1. MoPd$_{4}$ (No. 166), +0.75% isotropic strain within the (0001) plane: r2SCAN strain normal to the (0001) plane -0.516 %
2. GaBP$_{2}$ (No. 156), -1.5% isotropic strain within the (0001) plane: HSE06 strain normal to the (0001) plane 0.399 %
3. GaAlAs2 (P3m1), +1.5% biaxial strain in the (0001) plane: r2SCAN strain normal to the (0001) plane -0.557 %
4. alpha-boron (No. 166), +2.4% isotropic strain within the (0001) plane: r2SCAN strain normal to the (0001) plane -0.295 %
5. In3AlSb2As2 (R3m), -1.2% biaxial strain in the (0001) plane: r2SCAN strain normal to the (0001) plane 0.682 %
6. HfTiSe2Te2 (P3m1), -2% biaxial strain in the (0001) plane: r²SCAN+rVV10 strain normal to the (0001) plane 1.237 %
7. As2SSe2 (R-3m), -1.5% biaxial strain in the (0001) plane: r²SCAN+D3(BJ) strain normal to the (0001) plane 1.278 %
8. TiMo$_{2}$Se$_{6}$ (No. 156), -0.5% isotropic strain within the (0001) plane: r²SCAN+D3(BJ) strain normal to the (0001) plane 0.271 %
9. CaBi$_{2}$HfO$_{6}$ (No. 146), -2.4% isotropic strain within the (0001) plane: HSE06 strain normal to the (0001) plane 1.100 %
10. Pb$_{4}$SnS$_{4}$Se (No. 166), +1% isotropic strain within the (0001) plane: r2SCAN strain normal to the (0001) plane -1.034 %
11. MgCd$_{2}$S$_{3}$ (No. 156), -1% isotropic strain within the (0001) plane: r2SCAN strain normal to the (0001) plane 0.944 %
12. In$_{3}$Ga$_{5}$P$_{2}$As$_{6}$ (No. 160), -0.8% isotropic strain within the (0001) plane: r2SCAN strain normal to the (0001) plane 0.390 %